{"compound": "gaseous AlH2(NHMe)", "system": "name: dihydrido(methylamido)aluminium", "method": "binary-encounter-Bethe (BEB) theory on G0W0 levels//ωB97X-D3(BJ)", "remark": "not checked against measurements", "total cross section for ionization by electron impact at 70 eV [Å²]": 9.62, "total cross section for ionization by electron impact at 100 eV [Å²]": 9.15, "total cross section for ionization by electron impact at 200 eV [Å²]": 7.03, "total cross section for ionization by electron impact at 500 eV [Å²]": 4.02, "total cross section for ionization by electron impact at 1000 eV [Å²]": 2.41}
{"compound": "elementary step HCOOH* → CHOH* + O* on (CH₃)₃CN-covered Mo(321) with 3.0 preadsorbed (CH₃)₃CN per nm²", "system": "supercell area of 1.67 nm²", "method": "harmonic transition-state theory on r2SCAN+rVV10//rev-vdW-DF2", "remark": "the same calculation in rev-vdW-DF2 missed its lab check on clean surfaces' barriers; the layer has a lower arrangement that the search missed; counts from the reactant's rearranged layer; the search may have missed a lower arrangement of the layer; any barrier to entering the layer is left out", "log10 of the reactive sticking probability at 300 °C, assuming no blocking by the layer": 0.0}
{"compound": "gaseous SiBr3", "system": "name: tribromosilyl radical", "method": "G0W0@ωB97X-D3(BJ)//ωB97X-D3(BJ)", "remark": "not checked against measurements", "binding energy of occupied level 7, counted from the highest, with levels of like energy grouped [eV]": 13.6, "binding energy of occupied level 8, counted from the highest, with levels of like energy grouped [eV]": 16.7, "binding energy of occupied level 9, counted from the highest, with levels of like energy grouped [eV]": 17.3, "binding energy of occupied level 10, counted from the highest, with levels of like energy grouped [eV]": 24.5, "binding energy of occupied level 11, counted from the highest, with levels of like energy grouped [eV]": 25.3}
{"compound": "bare (0001) surface of α-Al₂O₃", "system": "band of the symmetric Si-C stretch of CH3 bonded to Si (mixed with the Al-O stretch of O bonded to three Al and Si; one mode per cell) at the reacting site after the step SiMe3Cl → SiMe3* + Cl*, 1.4 nm² surface cell", "method": "GGA-PBEsol", "remark": "not checked against measurements; other bonds also changed, which the equation doesn't show; the product may have lower forms; less sure, as it couples to atoms that were held", "IR band intensity per simulation cell (electric field along the surface normal) [km/mol]": 5.1}
{"compound": "a 3-atom Ta cluster on W(110), with half a layer of O in threefold hollows (2×1)", "system": "lowest form found, including any reaction with the surface", "method": "GGA-PBEsol", "remark": "the same calculation in r2SCAN+rVV10 missed its lab check; it reacts with the surface, and a lower structure may well be missing", "energy gain per atom on clustering of isolated adatoms (positive if clustering is favorable) [eV]": 1.10, "formation energy per metal atom (reference: bulk metal) [eV]": 0.18, "average binding energy per atom of the supported cluster, free-atom reference (positive = bound) [eV]": 8.75}
{"compound": "amorphous phase of In-Ga-Zn-O with 2:1:3 cation stoichiometry", "system": "Zn atom (bonded to 4 O; 3.22 Å from the defect) at interstitial H (charge +1; as a hydroxyl; nearest metals Zn at 2.4 Å, Zn at 2.5 Å, Zn at 2.6 Å, Ga at 2.9 Å and Zn at 3.2 Å)", "method": "r²SCAN", "remark": "not checked against measurements; a learned potential made the glass; includes a lasting rearrangement of the glass; without the cell's charged background, about 0.2 eV higher per unit of positive charge; with the core hole its sign may differ", "initial-state Zn 1s core-level shift (CLS) from the mean Zn binding energy in the defect-free film [eV]": 0.27, "Zn 1s binding energy shift without final-state effects, relative to the same atom in the absence of the defect [eV]": 0.01}
{"compound": "CoH(PF₃)₄* → CoH(PF₃)₃* + PF₃* on Si-terminated CoSi₂(111) with 4.0 CH₃ nm⁻² preadsorbed", "system": "supercell area of 1.49 nm²", "method": "RPBE//rev-vdW-DF2", "remark": "the barrier may be too high, as the path starts above the reactants' lowest state; the layer rearranges into a higher form than its reference, and a lower one may exist", "transition-state energy referenced to the vapour-phase reactant [eV]": 2.92, "transition-state energy relative to that on the clean surface, both referenced to the gas phase [eV]": 0.84}
{"compound": "(1̄11) crystal plane of beta-phase ZrF₄, as a surface", "system": "ligand transfer F* + Al(C2H5)3 → C2H5* + AlF(C2H5)2, which hands C2H5 to a top Zr atom (originally bonded to 6 F), 1.80 nm² supercell", "method": "RPBE//r2SCAN+rVV10", "remark": "r2SCAN+rVV10 missed its lab check on barriers; a higher saddle may lie on the way; a lower path may exist; a more strongly bound state lies off this path", "effective barrier including desorption, defined as the largest rise from any state to a later state [eV]": 0.75}